Computed values

r2SCAN predicts that Mg and Ti co-doped wurtzite AlN (16.7% and 16.7% of cation sites, respectively) ((0001) film at +2% biaxial strain, one quasi-random Al32Mg8Ti8N48 cell, uniform polarization reversal through the layered hexagonal structure) (remark: not checked against measurements) has a switching barrier of 134.0 meV per formula unit, an energy of the reversed state relative to the start, with the dopants left in place of -1.4 meV per formula unit and a spontaneous polarization (half the charge switched along c) of 113.2 μC/cm².

r2SCAN gives N,Cl-codoped polar orthorhombic ZrO₂ (Pca2_1) with N on 3.12% and Cl on 3.12% of the anion sites (stress-free, Zr32O60N2Cl2 cell, uniform polarization reversal through the tetragonal structure) (remark: not checked against measurements) a switching barrier of 73.5 meV per formula unit, an energy of the reversed state relative to the start, with the dopants left in place of 7.4 meV per formula unit and a spontaneous polarization (half the charge switched along c) of 49.4 μC/cm².

r²SCAN+rVV10 predicts that polar orthorhombic (Pca21) Hf0.25Zr0.75O2 with Si on 6.25% of the cation sites (stress-free, one quasi-random Zr23Hf7Si2O64 cell, uniform polarization reversal with the polar and spacer layers swapping roles) (remark: not checked against measurements; a more distorted form of the stress-free polar phase is lower) has a switching barrier of 14.4 meV per formula unit, an energy of the reversed state relative to the start, with the dopants left in place of -4.0 meV per formula unit and a spontaneous polarization (half the charge switched along c) of 39.5 μC/cm².

LDA gives polar Pca2₁ HfO₂ containing Sc on 6.25% of cation sites together with compensating O-site vacancies on 1.56% of O sites ((001) film at +2% biaxial strain, one quasi-random Hf30Sc2O63 cell, uniform polarization reversal through the tetragonal structure) (remark: not checked against measurements; the tetragonal structure is no minimum here, so the path may pass by others) a switching barrier of 57.1 meV per formula unit, an energy of the reversed state relative to the start, with the dopants left in place of 5.4 meV per formula unit and a spontaneous polarization (half the charge switched along c) of 47.5 μC/cm².

HSE06 on r²SCAN+rVV10 geometries predicts that polar o-HfO₂ co-doped on the cation sublattice with Y (12.5%) and W (6.25%) (stress-free, one quasi-random Hf26Y4W2O64 cell, uniform polarization reversal with the polar and spacer layers swapping roles) (remark: not checked against measurements; may be too low, as this method's own top may lie elsewhere; another path to the same state is lower) has a switching barrier of 25.9 meV per formula unit.

PBEsol predicts that oxygen-deficient ferroelectric o-phase Hf₀.₇₅Zr₀.₂₅O₂ (Pca2_1), uncompensated, O-site vacancy fraction 6.25% (stress-free, one quasi-random Hf24Zr8O60 cell, uniform polarization reversal through the tetragonal structure) (remark: not checked against measurements) has a switching barrier of 78.7 meV per formula unit, an energy of the reversed state relative to the start, with the dopants left in place of 10.6 meV per formula unit and a spontaneous polarization (half the charge switched along c) of 56.7 μC/cm².

r²SCAN+rVV10 predicts that polar o-HfO₂ co-doped on the cation sublattice with La (3.12%) and V (3.12%) (stress-free, one quasi-random Hf30LaVO64 cell, lowest unconstrained path found for polarization reversal in 32 formula units) (remark: not checked against measurements) has a switching barrier of 41.4 meV per formula unit.

r²SCAN+rVV10 gives polar Pca2₁ ZrO₂ containing Lu on 6.25% of cation sites together with compensating O-site vacancies on 1.56% of O sites ((001) film at 0% biaxial strain, one quasi-random Zr30Lu2O63 cell, lowest unconstrained path found for polarization reversal in 32 formula units) (remark: not checked against measurements) a switching barrier of 28.3 meV per formula unit.

HSE06 on r²SCAN+rVV10 geometries gives polar o-ZrO₂ co-doped on the cation sublattice with Zn (3.12%) and W (3.12%) (stress-free, one quasi-random Zr30ZnWO64 cell, uniform polarization reversal with the polar and spacer layers swapping roles) (remark: not checked against measurements; the band's highest image may be no saddle; may be too low, as this method's own top may lie elsewhere; another path to the same state is lower) a switching barrier of 20.8 meV per formula unit.

LDA predicts that polar Pca2₁ ZrO₂ containing La on 6.25% of cation sites together with compensating O-site vacancies on 1.56% of O sites ((111) film at +2% biaxial strain, one quasi-random Zr30La2O63 cell, uniform polarization reversal through the tetragonal structure) (remark: not checked against measurements; the tetragonal structure is distorted) has a switching barrier of 30.6 meV per formula unit, an energy of the reversed state relative to the start, with the dopants left in place of 29.2 meV per formula unit and a spontaneous polarization (half the charge switched along c) of 42.7 μC/cm².

r²SCAN+rVV10 gives wurtzite AlN with Si on 6.25% of the cation sites and compensating vacancies on 2.08% of the cation sites ((0001) film at +1% biaxial strain, one quasi-random Al44Si3N48 cell, uniform polarization reversal through the layered hexagonal structure) (remark: not checked against measurements) a switching barrier of 337.2 meV per formula unit, an energy of the reversed state relative to the start, with the dopants left in place of -0.3 meV per formula unit and a spontaneous polarization (half the charge switched along c) of 132.0 μC/cm².

PBEsol gives hexagonal wurtzite Al₀.₆₇Sc₀.₃₃N with a cation-site Si fraction of 2.08% and an anion-site C fraction of 2.08% (stress-free, one quasi-random Al31Sc16SiCN47 cell, uniform polarization reversal through the layered hexagonal structure) (remark: not checked against measurements) a switching barrier of 61.8 meV per formula unit, an energy of the reversed state relative to the start, with the dopants left in place of 1.2 meV per formula unit and a spontaneous polarization (half the charge switched along c) of 107.7 μC/cm².